Q: What does HSE06+BSE give for Rb2AgAsF6 (Fm-3m) (constrained to the Rb2AgRuF6 lattice)?
A: The binding energy of the lowest direct exciton is 1.605 eV, the energy of the lowest bright exciton is 3.795 eV and the refractive index at 589 nm with excitons is 1.845.

Task: estimate the PBEsol result for La3AsS3 (P21/m) (+1.6% [001] uniaxial strain, lateral dimensions fixed).
Answer: energy relative to the unstrained cell 2.184 meV/atom and uniaxial stress, positive in tension 1.538 GPa